Sc4Ca2BaO9 (R-3m) by r2SCAN -> enthalpy of formation -3.51 eV atom⁻¹
Sn2PtS3Se3 (P3m1) by MACE-MPA-0+D3(BJ) (machine-learned potential) -> enthalpy of formation -0.45 eV atom⁻¹
SnGe5 (P2_1/m) by MACE-MPA-0 (machine-learned potential) -> enthalpy of formation 0.03 eV atom⁻¹
AlBPSb (Pm) by r2SCAN -> enthalpy of formation -0.01 eV atom⁻¹